compound, space group, case, method, result, observed
FeCo5Pd2, "P3m1, #156", "(11-20) facet, 6.4-Å-thick slab", HSE06 hybrid DFT, theoretical band gap 0.00 eV, -
HfCrAs, "P-62m, #189", -, r2SCAN meta-GGA, density 11.01 g/cm³; mean distance to the nearest neighbour 2.556 Å; lattice constant a 6.799 Å; lattice constant c 3.453 Å; mean distance from As to its 6 nearest neighbours 2.573 Å, -
MgScNiCu, "F-43m, #216", "(110) facet, 8.8-Å-thick slab", PET-OMat-S (machine-learned potential), surface energy 1.17 J/m², -
ZnO, "Pnma, #62", "(100) facet, 14.2-Å-thick slab", r2SCAN meta-GGA, ionization potential 6.04 eV, ZnO (P63mc): ionisation energy = 7.82 eV (photothreshold)